First-principles data

Crystal; Functional; max. polar LO freq. [cm⁻¹]
pyrochlore Gd2Ge2O7; r2SCAN and HSE06; 688